Simulation summary

Crystal & Symmetry & Theory & Formation energy [eV/atom] \\
\hline
Cs$_2$NbTeS$_2$ & #12 & r²SCAN+rVV10 & -1.30 \\
C$_5$H$_6$CoO$_4$ & #13 & r²SCAN+rVV10 & -0.63 \\
SrCr$_2$B$_6$ & #71 & r2SCAN meta-GGA & -0.38 \\
Ba$_2$Mg$_3$AgBi$_4$ & #115 & r²SCAN+rVV10 & -0.59 \\
Co$_2$Pd & #227 & r2SCAN meta-GGA & 0.02 \\
SrMgCu$_2$H$_6$ & #15 & r2SCAN meta-GGA & -0.26 \\
Mg$_3$Ni$_2$Si$_4$ & #12 & r2SCAN meta-GGA & -0.24 \\
C3H7BaN3O3S3 & P21/c & r²SCAN+rVV10 & -0.73 \\
MoCrMn$_4$ & #216 & r2SCAN meta-GGA & 0.23 \\
ordered Sn$_{1.5}$Ge$_{0.5}$S$_3$ & #11 & r²SCAN+rVV10 & -0.40 \\
In$_4$SnSe$_7$ & #31 & r²SCAN+rVV10 & -0.61 \\
WNi$_9$Ga$_2$ & #123 & r2SCAN meta-GGA & -0.22 \\
La$_3$Ni$_7$Ga$_2$ & #166 & r2SCAN meta-GGA & -0.39 \\
Mg5Pd10Si16 & F-43m & r2SCAN meta-GGA & -0.45 \\
CaCoIr$_2$Ga$_4$ & #166 & r2SCAN meta-GGA & -0.48 \\
Y$_4$Te$_3$ & #220 & r²SCAN+rVV10 & -1.28 \\
Fe$_7$Ge & #139 & r2SCAN meta-GGA & 0.01 \\
YSc2GaO & P4/mmm & r2SCAN meta-GGA & -1.58 \\
CsRbSiTe$_2$S & #12 & r²SCAN+rVV10 & -0.99 \\
SrNi$_4$As$_2$ & #166 & r2SCAN meta-GGA & -0.50 \\
C$_{30}$H$_{18}$N$_4$O$_6$ & #1 & r²SCAN+rVV10 & -0.04 \\
AgGa$_5$Se$_8$ & #5 & r2SCAN meta-GGA & -0.65 \\
MgZrRhIn & #216 & r2SCAN meta-GGA & -0.55 \\
Lu6Co30P19 & P-6 & r2SCAN meta-GGA & -0.77 \\